compound & space group & method & remark & volume [Å³ per atom] \\
\hline
TiTaWAl & P4mm & DFT-r2SCAN & - & 16.4 \\
SnPb$_3$Se$_4$ & C2/m, #12 & DFT (LDA) & - & 28.0 \\
magnesium polonide (MgPo) & F$\bar{4}$3m, #216 & revTPSS & - & 37.1 \\
FeC$_6$Sn$_2$N$_6$ & P$\bar{3}$, #147 & r²SCAN+D3(BJ) & - & 15.7 \\
MnCo$_2$Pd$_3$Ni$_9$ & Cm, #8 & DFT-PBEsol & - & 11.5 \\
In$_2$GaPSb$_2$ & I$\bar{4}$m2, #119 & PET-MAD-S 1.6 (machine-learned potential) & - & 29.7 \\
NbMoCo$_5$Pt & P1, #1 & DFT-PBEsol & - & 12.0 \\
FeCo3Pd3 & Imm2 & EAM (force field) & - & 12.9 \\
TiZrCoSi$_2$ & F222, #22 & SevenNet-l3i5 (machine-learned potential) & - & 15.3 \\
CaMg$_5$Cu$_2$ & Immm, #71 & DFT-HSE06 & - & 22.1 \\
Ti$_6$TeSe$_5$ & Cmm2, #35 & rev-vdW-DF2 & doubtful: it relaxed to a cell whose proportions differ from the given one's by over 8% & 19.0 \\
YPdAs2 & P4/nmm & MACE-MPA-0 (machine-learned potential) & - & 19.8 \\
MgPd$_3$P & P2$_1$/m, #11 & DFT-r2SCAN & - & 15.6 \\
Rb$_2$NiCl$_5$ & I4mm, #107 & DFT-r2SCAN & - & 29.3 \\
CsTaCl6 & C2/m & MACE-MPA-0 (machine-learned potential) & - & 36.4 \\
CuPdCo$_8$Ni & Cm, #8 & DFT-HSE06 & doubtful: it relaxed to a cell whose proportions differ from the given one's by over 8% & 12.3 \\